DFT results

Mg-Cu-Sn compound Mg6CuSn (space group Amm2), (001) plane strained biaxially by +3%, remaining dimensions unchanged by GGA-PBE → mean distance to the nearest neighbour 2.967 Å, shortest distance from Cu to its first shell of neighbours 2.780 Å, longest distance from Cu to its first shell of neighbours 3.641 Å
rutile TiO2 (space group P42/mnm), -2% biaxial strain in the (001) plane by GGA-PBEsol → lattice constant a 4.506 Å, lattice constant c 2.989 Å, density 4.370 g/cm³, mean distance to the nearest neighbour 1.937 Å, shortest distance from O to its first shell of neighbours 1.937 Å, longest distance from O to its first shell of neighbours 1.948 Å [lab value: unstrained TiO2 (rutile, P42/mnm): a = 4.594, c = 2.958 Å (298 K), density 4.23 g/cm³]